First-principles data

bare TiN(100), reaction InMe3 → C3H8In* + H* (by C-H scission, with the H going to the surface's N; InMe3 = trimethylindium), 1.16 nm² cell, gas at 10 Pa by transition-state theory on r²SCAN+rVV10 (remark: this method missed its lab check on sticking probabilities; with estimated vibrations) -> log10 of the prefactor of the reaction from the adsorbed state in s⁻¹ (250 °C) 13.0, log10 of the rate constant of the reaction from the adsorbed state in s⁻¹ (250 °C) 1.2